Computed values

* GeBiSbTe4 (R3m), V_Bi[0] defect, pure-element reservoirs, 28-atom supercell: PET-MAD-S 1.6 (machine-learned potential) (remark: doubtful: it includes the strain energy of another functional's geometry) formation enthalpy 1.66 eV
* Ag9InGaBi intermetallic (P3), Ag_i[0] defect, pure-element reservoirs, 36-atom supercell: PBE formation enthalpy 0.73 eV
* magnesium silicide Mg2Si (Fm-3m), Cu_i[0] defect, 24-atom host supercell, Si-rich regime: MACE-MPA-0 (machine-learned potential) formation enthalpy 0.71 eV
* titanium tantalum silicide TiTaSi4 (P2_1/m), V_Ti[0] defect, pure-element reservoirs, 24-atom supercell: PBE formation enthalpy 1.78 eV
* lanthanum iridium boride LaIr3B2 (P6/mmm), V_B[0] defect, pure-element reservoirs, 36-atom supercell: r2SCAN+rVV10 formation enthalpy 0.90 eV
* sulphohalite (Na6S2O8FCl), V_S[0] defect, pure-element reservoirs, 36-atom supercell: PBEsol formation enthalpy 14.31 eV
* magnesium copper arsenide MgCuAs (P4/nmm), As_i[0] defect, pure-element reservoirs, 24-atom supercell: PBEsol (remark: doubtful: it includes the strain energy of another functional's geometry) formation enthalpy 2.53 eV
* L21 MnNi2Si, Mn_Si[0] defect, pure-element reservoirs, 32-atom supercell: PBEsol formation enthalpy 1.99 eV
* iron cobalt boride FeCoB2 (Pmn2_1), V_B[0] defect (site 2 of 2), pure-element reservoirs, 32-atom supercell: PBE formation enthalpy 1.38 eV
* ordered CuS0.5Se0.5 (P3m1), V_S[0] defect (site 2 of 3), pure-element reservoirs, 36-atom supercell: PBE formation enthalpy 1.35 eV
* chalcopyrite CuGaSe2 (I-42d), Ga_Cu[0] defect, pure-element reservoirs, 32-atom supercell: PW91 (remark: doubtful: it includes the strain energy of another functional's geometry) formation enthalpy 1.82 eV
* barium cadmium phosphide BaCd2P2 (P-3m1), V_Ba[0] defect, pure-element reservoirs, 30-atom supercell: MACE-MPA-0 (machine-learned potential) formation enthalpy 3.39 eV